First-principles data

compound & system & theory & remark & result \\
\hline
gaseous NiO(OH) & name: hydroxooxonickel & ωB97X-D3(BJ) & - & harmonic vibrational frequency of mode 1 of 6 (ascending order) 140 cm^-1; harmonic vibrational frequency of mode 2 of 6 (ascending order) 191 cm^-1; harmonic vibrational frequency of mode 3 of 6 (ascending order) 532 cm^-1; harmonic vibrational frequency of mode 4 of 6 (ascending order) 656 cm^-1; harmonic vibrational frequency of mode 5 of 6 (ascending order) 731 cm^-1; harmonic vibrational frequency of mode 6 of 6 (ascending order) 3923 cm^-1 \\
one oxygen atom incorporated on the niobium sublattice of NbSi$_2$ at 4.1 Å below the silicon-terminated (10$\bar{1}$2) face & O displaced from the lattice site after relaxation & r2SCAN+rVV10 on rescaled rev-vdW-DF2 geometries & the same calculation in rev-vdW-DF2 missed its lab check on pure metals & ΔE for host + H$_2$O(g) → host with O replacing one Nb + H$_2$(g) + Nb(s) 4.36 eV \\